We ran DFT-PBEsol on Fr2AgAuCl6 (I4/mmm, #139) and found that its formation energy is -1.13 eV per atom.
We ran vdW-DF-cx on a neutral missing Zr atom (site 2 of 3) in ordered Zr0.75Ti0.25As (P3m1, #156) (supercell of 32 atoms) and found that its density of states within about 0.4 eV of the Fermi level is 0.457 states/eV per atom.
We ran DFT-HSE06 on the AuCuSeS3 (001) surface (P2_1/m, #11) (slab thickness = 7.6 Å) and found that its ionization potential is 5.66 eV.
We ran v2-sregTM on ZrTa3Ga2 (Fmm2, #42) and found that its density of states within about 0.4 eV of the Fermi level is 0.486 states/eV per atom.
When the (110) surface of TiTcCoSn (F-43m) (8.7 Å film) is calculated with DFT-r2SCAN, the work function is 4.35 eV.
When a nanosheet of ordered HfS1.4Se0.6 (Cm, #8) (2 monolayers) is calculated with r²SCAN+D3(BJ), the cleavage energy is 0.35 J/m².
When a neutral interstitial H atom in BiSF (Pnma, #62) (supercell of 24 atoms) is calculated with rVV10, the calculated widest gap near the Fermi level is 1.761 eV and the calculated gap between filled and empty levels is 0.000 eV.
When the (10-10) surface of BaCu2Al (R-3m) (3.7 Å film) is calculated with HSEsol, the density of states within about 0.2 eV of the Fermi level is 0.506 states/eV per atom.